Calculated properties

formula & symmetry & system & method & remark & result \\
\hline
α-Al2O3 & R-3c & Hf on Al's site next to Y on Al's site, in its lowest form at each charge & r²SCAN & not checked against measurements & relaxation volume (charge +1, Fermi level at the valence band top) 23.1 Å³; relaxation volume (charge +1, Fermi level at the conduction band bottom) 31.1 Å³; slope of the formation energy with tensile biaxial strain in the (001) plane (charge +1, Fermi level at the valence band top) -646 meV/%; slope of the formation energy with tensile strain under uniaxial stress along [100] (charge +1, Fermi level at the valence band top) -228 meV/% \\
gallium zinc oxide (amorphous, 1 Ga per 1 Zn) & - & Zn atom (bonded to 5 O; to 4 O without the defect; 3.26 Å from the defect) at an O vacancy holding two H (charge +2; as one H on metal and a hydroxyl; the missing O was bonded to 2 Ga and 1 Zn; nearest metals Ga at 1.5 Å, Zn at 2.4 Å, Ga at 2.5 Å, Zn at 3.1 Å and Zn at 3.3 Å) & r²SCAN & such values missed their lab check; a learned potential made the glass & quadrupole coupling C_Q of ⁶⁷Zn -10.7 MHz; field-gradient asymmetry η 0.56 \\
β-gallium oxide & - & complex formed by a gallium monovacancy and a hydrogen interstitial, on the Ga site with 4 O neighbours at a mean 1.84 Å, net spin 1 μB at charge +1 and 2 μB at charge 0, in a metastable form at charge +1 & r2SCAN + one-dimensional multiphonon theory with HSE06 coupling & may be a broken-symmetry spin state; one charge is never the lowest (negative U); the spin is unsure; the host also self-traps holes; from an extrapolated curve; other routes probably dominate; such values missed their lab check badly, and real capture can be far faster & direct multiphonon capture cross-section at 300 K (hole capture at charge 0) 4.2e-20 cm² \\
gaseous Zn(iPr)2 & - & name: diisopropylzinc & binary-encounter-Bethe (BEB) theory on G0W0 levels//ωB97X-D3(BJ) & not checked against measurements & total electron-impact ionization cross section at 10 eV 0.323 Å²; total electron-impact ionization cross section at 12 eV 0.975 Å²; total electron-impact ionization cross section at 15 eV 3.19 Å²; total electron-impact ionization cross section at 20 eV 7.90 Å²; total electron-impact ionization cross section at 30 eV 14.6 Å²; total electron-impact ionization cross section at 50 eV 20.1 Å² \\
amorphous In-Ga-Zn oxide (In:Ga:Zn = 2:1:2) & - & O atom (bonded to 3 In and 1 Ga; 2.81 Å from the defect) at an O vacancy holding one H (charge -1; as H on metal; the missing O was bonded to 2 In and 1 Ga; nearest metals Ga at 1.6 Å, In at 1.6 Å, In at 2.8 Å, Ga at 3.2 Å and Zn at 3.5 Å) & r²SCAN & such values missed their lab check; a learned potential made the glass; it may ionize in a larger cell; metals trap two of the electrons, and in HSE06 such forms are almost never as stable as charge +1 & quadrupole coupling C_Q of ¹⁷O 1.75 MHz; field-gradient asymmetry η 0.13 \\
ruthenium monosilicide & Pm$\bar{3}$m & in biaxial tension in (110), equal strains in the plane, free along its normal & r²SCAN & run without spin, though a magnetic state lies lower at the highest stress; past the first instability in r2SCAN & distance between the Ru-Ru neighbours that the load stretches most (at 6% biaxial strain) 3.088 Å; distance between the Ru-Ru neighbours that the load stretches most (at 8% biaxial strain) 3.146 Å; distance between the Ru-Ru neighbours that the load stretches most (at 10% biaxial strain) 3.204 Å; distance between the Ru-Ru neighbours that the load stretches most (at 12% biaxial strain) 3.263 Å; distance between the Ru-Ru neighbours that the load stretches most (at 14% biaxial strain) 3.321 Å \\
fluorinated monoclinic HfO$_2$($\bar{1}$11) with 18.3 × 10¹⁴ F atoms/cm² & - & one impact of a neutral 25 eV He atom, incident along the normal, aimed at a point 0.1 Å from the highest Hf atom, on a line that passes 0.54 Å from F 1.8 Å above the top and 0.10 Å from Hf at the top, slab at 0 K, depths below the host's highest atom, negative above it & r2SCAN molecular dynamics & one trajectory, not a mean & kinetic energy of the slab (at 11.7 fs) 6.15 eV; kinetic energy of the slab (at 13.9 fs) 5.98 eV; kinetic energy of the slab (at 22.7 fs) 4.43 eV; kinetic energy of the slab (at 31.9 fs) 2.84 eV; kinetic energy of the slab (at 38.7 fs) 4.17 eV; kinetic energy of the slab (at 47.6 fs) 3.68 eV \\
CO adsorbed on the clean adatom–rest-atom reconstructed Si(111)-(2×2) surface & - & coverage 0.65 per nm², intact & RPBE-D3//r2SCAN+rVV10 & the same calculation in r2SCAN+rVV10 missed its lab check; at best metastable, as a reacted form is lower in r2SCAN+rVV10 & adsorption energy (negative if bound) -0.12 eV \\
hydroxylated α-cristobalite SiO$_2$(101) (single silanols, 4.9 OH/nm²) & - & reaction O-Mg(C5H5)* + N2H4 → O-Mg(NHNH2)* + CpH (co-reactant's ligand exchange; following O-H* + MgCp2 → O-Mg(C5H5)* + CpH; the grafted Mg is bonded to one O and one OH of the surface), 1.63 nm² cell & transition-state theory on RPBE//r2SCAN+rVV10 & r2SCAN+rVV10 missed its lab check on barriers; a lower path may exist & log10 of the rate of crossing the barrier in s⁻¹ (from the gas at 1 Torr, per free site, 200 °C) -3.1; log10 of the rate of crossing the barrier in s⁻¹ (from the gas at 1 Torr, per free site, 300 °C) -2.4; log10 of the rate of crossing the barrier in s⁻¹ (from the gas at 1 Torr, per free site, 400 °C) -1.8; log10 of the rate constant of crossing the barrier in s⁻¹ (from the adsorbed state, 100 °C) 3.7; log10 of the rate constant of crossing the barrier in s⁻¹ (from the adsorbed state, 200 °C) 5.5; log10 of the rate constant of crossing the barrier in s⁻¹ (from the adsorbed state, 300 °C) 6.7 \\
indium gallium oxide (amorphous, 1 In per 1 Ga) & - & O atom (bonded to 3 Ga; 1.52 Å from the defect) at an O vacancy (charge +2; the missing O was bonded to 1 In and 2 Ga; nearest metals Ga at 1.7 Å, Ga at 1.8 Å, In at 2.1 Å, Ga at 2.9 Å and Ga at 3.2 Å) & LAK on r2SCAN geometries & such values missed their lab check; a learned potential made the glass; includes a lasting rearrangement of the glass & quadrupole coupling C_Q of ¹⁷O 4.20 MHz \\
the reaction Ni(CH2CHCH2)(Cp)* → Ni(cyclo[CCHCHCHCH])(CH2CHCH2)* + H* on Ni-terminated δ-Ni2Si(100) (axes b < a < c) precovered with 7.6 H per nm² & - & 1.05 nm² cell & RPBE//rev-vdW-DF2 & the layer rearranges into a higher form than its reference, and a lower one may exist; DFT didn't follow the whole path; it binds differently on the clean surface & energy of the transition state less that on the clean surface, both relative to the gas 1.30 eV \\
Ru(0001), with a quarter layer of O in hcp hollows (2×2) & - & band of the antisymmetric deformation of CH3 bonded to In (mixed with the antisymmetric deformation of CH3 bonded to Ru; 4 modes per cell) at the reacting site after the step InMe3 → InMe2* + Me*, 1.0 nm² cell & rev-vdW-DF2 & not checked against measurements; the product may have lower forms & infrared intensity (per cell, field normal to the surface) 1.6 km/mol \\
periclase (magnesium oxide) & - & boron replacing magnesium, charge -1, C4v symmetry, local vibrational mode: the only one, mainly a stretch of O-B & HSE06 at r2SCAN's lattice & its lab check passed, but had no case like this & harmonic wavenumber 1136 cm-1 \\
hydroxylated wurtzite ZnO(10-10), with 3.0 terminal OH, 3.0 bridging OH and 3.0 H2O per nm² & - & C atom (in C2H5Zn; bonded to 3 H and C) of the adsorbed product of the step O-H* + ZnEt2 → O-ZnEt* + C2H6, coverage 0.75 per nm² & PBEsol ΔSCF on r2SCAN+rVV10 geometries & its lab check passed, but had no case like this; the product may have lower forms & core-level C 1s binding energy (from the vacuum level of the adsorbate-free surface, calibrated to one measured line) 289.38 eV \\
vacancy on a Se site near the interface of amorphous Al$_2$O$_3$ on monolayer WSe$_2$ & - & 1.6 Å into the monolayer WSe2 from interface 1, at a site bonded to 3 W & HSE06+D3(BJ) & one site in one model; includes a wider rearrangement of the stack; this method missed its lab check & vertical level above valence band of monolayer WSe2 (charge 0 to -1) 1.52 eV; relaxation energy after the vertical transition (charge 0 to -1) 0.29 eV; vertical level above valence band of monolayer WSe2 (charge -1 to 0) 0.94 eV; relaxation energy after the vertical transition (charge -1 to 0) 0.29 eV; mass-weighted displacement ΔQ between the charge states (0/-1) 3.6 amu^½ Å \\
clean anatase-TiO$_2$(101) slab & - & N atom (in C2H6N; bonded to 2 C, and to Ti of the surface; one of 2 alike) of the adsorbed product of the step Hf(NMe2)3* → Hf(NMe2)2* + NMe2* (earlier: Hf(NMe2)4 dissociates at its bond to NMe2), coverage 0.86 per nm² & PBEsol ΔSCF on r2SCAN+rVV10 geometries & its lab check passed, but had no case like this; the product may have lower forms & core-level N 1s binding energy (from the vacuum level of the adsorbate-free surface, calibrated to one measured line) 403.40 eV \\
bare Ag(111) & - & ordered monolayer of C6H6O (R-OH → RO* + ½ H2, R = phenyl), 4.63 molecules per nm², 2 per cell & optB88-vdW on rev-vdW-DF2 geometries & not checked against measurements & reaction energy per molecule (from the uncoated surface and the gas, negative if favourable) -0.41 eV \\
HZO & Pc & carbon replacing oxygen, on the O site with 1 Hf + 2 Zr neighbours at a mean 2.11 Å, net spin 1 μB at charge +1 and 0 μB at charge 0, in a metastable form at charge +1 & DD-r2SCAN & one charge is never the lowest (negative U) & mass-weighted displacement ΔQ between the charge states (+1/0) 2.58 amu^½ Å; largest displacement of an atom between the charge states (+1/0) 0.14 Å \\
the reaction N2H4* → 2 NH2* on Mo(110) precovered with 12.5 CO per nm² & - & 1.12 nm² cell & harmonic transition-state theory on rev-vdW-DF2 & this method missed its lab check on clean surfaces' barriers; any barrier to entering the layer is left out & log10 of the reaction probability per collision from the gas (300 °C, if the layer doesn't block it) -1.9 \\
the gas-phase ligand exchange In(CH3)Cl2 + Al(CH3)3 → In(CH3)2Cl + Al(CH3)2Cl & - & - & PW6B95-D3(BJ)//ωB97X-D3(BJ) & not checked against measurements & reaction enthalpy at 298 K -42.5 kJ/mol \\
monoclinic zirconia & - & osmium replacing zirconium, charge 0, spin 1, about C1 symmetry, nucleus: Zr with 7 O at 2.05 to 2.26 Å, 3.19 Å from the atom with the most spin & PBEsol on HSE06 geometries & hardly checked against measurements for such a metal; the isotropic part lacks core polarization & axial ⁹¹Zr hyperfine coupling b (A∥ = a + 2b) -0.95 MHz \\
Rh(CH2CHCH2)(CO)2 adsorbed on Si-terminated MnP-type RhSi(011) (axes b < a < c) precovered with 7.6 I per nm² & - & 1.58 nm² cell & rev-vdW-DF2 & an adsorbed state may be short-lived & longest Rh-C bond length within the adsorbate 2.21 Å; C-C bond length within the adsorbate 1.41 Å; C-O bond length within the adsorbate 1.15 Å \\
(110) face of bare niobium & - & ordered monolayer of the thiol C6H6S (R-SH → RS* + ½ H2, R = phenyl), 3.72 molecules per nm², 2 per cell & BEEF-vdW on rev-vdW-DF2 geometries & this kind of calculation missed its lab check; such changes were mostly too negative; a ring has leant over, and binds through its carbons & change in work function on coating -1.45 eV \\
C-type yttrium oxide & - & zinc replacing yttrium, charge +2, spin 3/2, on the Y site with 6 O at a mean 2.28 Å, about C3 symmetry, nucleus: Zn with 3 O at 1.94 Å, part of the defect, 2.91 Å from the atom with the most spin & HSE & a lower, rearranged state exists; the ground state is unsure; the isotropic part lacks core polarization & isotropic ⁶⁷Zn hyperfine coupling a -5.81 MHz; axial ⁶⁷Zn hyperfine coupling b (A∥ = a + 2b) 0.11 MHz \\
the gas-phase dissociative ionization e⁻ + AlH(SMe) → AlH + SMe⁺ (rearranged) + 2 e⁻ & - & - & r2SCAN-D4//ωB97X-D3(BJ) & not checked against measurements & thermochemical threshold energy at 0 K 10.65 eV \\
aluminum & Fm$\bar{3}$m & substitutional-interstitial W-O pair (W on the Al site), 108-site supercell, 5.23 Å apart, sharing no host neighbours, O beside 4 Al & RPBE on rescaled r2SCAN geometries & not checked against measurements; may not be converged with the k-mesh & binding energy (positive if they attract) 0.041 eV \\
β-Si$_3$N$_4$(0001) (NH$_2$: 6.0 nm⁻², NH: 6.0 nm⁻²) & - & band of the rock of NH2 bonded to Hf (one mode per cell) at the reacting site after the step N-Hf(NH2)(NEtMe)2* + NH3 → N-Hf(NH2)2(NEtMe)* + HNEtMe (earlier: Hf(NEtMe)4 binds at N-H and loses NEtMe as HNEtMe, then NH3 replaces the grafted group's NEtMe with NH2, releasing HNEtMe), 1.5 nm² cell & r2SCAN+rVV10 & not checked against measurements; the product may have lower forms; less sure, as it couples to atoms that were held & infrared intensity (per cell, field normal to the surface) 4.2 km/mol \\
Si2Cl6 adsorbed on Si-terminated PtSi(011) (axes b < a < c) precovered with 3.8 CH2CHCH2 per nm² & - & 1.58 nm² cell & rev-vdW-DF2 & - & Cl-Si bond length within the adsorbate 2.05 Å; Si-Si bond length within the adsorbate 2.35 Å \\
breaking of the silicon–silicon bond in SiF$_3$-SiF$_3$ (a molecular model of silicon) by the HF$_2$⁻ ion in water & - & 3 further explicit waters, etchant at 1 mol/L, associative path & r2SCAN-D4/SMD//B3LYP-D4 & this method missed its lab check & Gibbs energy of the product complex relative to the separated reactants (25 °C) -193.9 kJ/mol \\
amorphous mixed oxide of indium, gallium and zinc in the atomic proportions 1:3:6 & - & Ga atom (bonded to 4 O; 3.72 Å from the defect) at an O vacancy with one H 2.9 Å away (charge -1; as H on metal; the missing O was bonded to 1 Ga and 3 Zn; the metals nearest to the vacant site are Zn at 1.7 Å, Ga at 1.7 Å, Zn at 1.7 Å, Zn at 2.6 Å and Zn at 2.9 Å) & r²SCAN & not checked against measurements; a learned potential made the glass; metals trap two of the electrons, and in HSE06 such forms are almost never as stable as charge +1; without the cell's charged background, about 0.2 eV higher per unit of positive charge; with the core hole its sign may differ & initial-state Ga 1s binding-energy shift (relative to its element's mean in the defect-free film) -0.06 eV; initial-state Ga 1s binding-energy shift (relative to the same atom without the defect) -0.15 eV \\
protolytic ligand substitution of AlH(CH$_3$)$_2$(g) with CH$_3$CH(CH$_3$)OH(g) that produces Al(CH$_3$CH(CH$_3$)O)(CH$_3$)$_2$(g) and releases H$_2$(g) & - & - & ωB97M-V//ωB97X-D3(BJ) & this method missed its lab check on activation energies & activation enthalpy at 298 K (from separated reactants, singlet path) -37.3 kJ/mol \\
an extra Ti atom in amorphous Al3O3N & - & charge +2, mean over cells' lowest sites & r²SCAN & this method missed its lab check; a learned potential made the glass & distance from Ti to its nearest atom 1.90 Å \\